First-principles data

As3 In5 Sb2 (C2/m, no. 12), (1 0 0) facet, 9.3 Å thick by DFT (LDA) -> density of electronic states g(E) within roughly 0.2 eV on either side of the Fermi level 0.500 states/eV per atom
RhCu5 intermetallic (C2/m, no. 12), (0 1 0) facet, 7.3 Å thick by r²SCAN+SOC -> density of electronic states g(E) within roughly 0.2 eV on either side of the Fermi level 0.490 states/eV per atom
As1 Nb1 P2 Ta2, film, in (010) orientation,, ~15 Å slab cut parallel to {10-10} of the hexagonal parent structure, with Mo occupying the outermost Ta sites by DFT-PBEsol -> density of electronic states g(E) within roughly 0.2 eV on either side of the Fermi level 0.464 states/eV per atom
AgCuSn intermetallic (F-43m, no. 216), (1 1 0) facet, 4.3 Å thick by HSE12s -> density of electronic states g(E) within roughly 0.2 eV on either side of the Fermi level 0.549 states/eV per atom
V7Fe6 intermetallic (R-3m, no. 166), (10-11) facet, 4.0 Å thick by DFT-r2SCAN (remark: doubtful) -> density of electronic states g(E) within roughly 0.2 eV on either side of the Fermi level 0.798 states/eV per atom, near-E_F spin polarization -2.24 %, maximum atom-resolved spin moment 3.022 μ_B
In3Ga2Sn2 intermetallic (C2/m, no. 12), (1 1 0) facet, 9.1 Å thick by LDA (VWN) -> density of electronic states g(E) within roughly 0.2 eV on either side of the Fermi level 0.418 states/eV per atom
In2 P1 Sb1 (P-3m1, no. 164), (10-10) facet, 3.4 Å thick by PBEsol+D3(BJ) (remark: doubtful) -> density of electronic states g(E) within roughly 0.2 eV on either side of the Fermi level 0.416 states/eV per atom
Nb5Ni intermetallic, film, in (010) orientation,, around 13 Å thick, {110} surface in the parent cubic setting by DFT-HSE06 -> density of electronic states g(E) within roughly 0.2 eV on either side of the Fermi level 0.915 states/eV per atom
Ti2MoPd (Fm-3m), (110) surface, 4.4 Å film by DFT-HSE06 -> density of electronic states g(E) within roughly 0.2 eV on either side of the Fermi level 0.588 states/eV per atom
TiAu2Zn2 intermetallic (Cmcm, no. 63), (0 1 0) facet, 8.6 Å thick by DFT-HSE06 -> density of electronic states g(E) within roughly 0.2 eV on either side of the Fermi level 0.513 states/eV per atom
VW4Si3 (vanadium tungsten silicide) (I4/mcm, no. 140), (1 0 1) facet, 4.3 Å thick by DFT-PBEsol -> density of electronic states g(E) within roughly 0.2 eV on either side of the Fermi level 0.525 states/eV per atom
YZn2Ga2 intermetallic (I4/mmm, no. 139), (1 0 0) facet, 6.1 Å thick by r²SCAN+D3(BJ)-ATM (remark: doubtful) -> density of electronic states g(E) within roughly 0.2 eV on either side of the Fermi level 0.477 states/eV per atom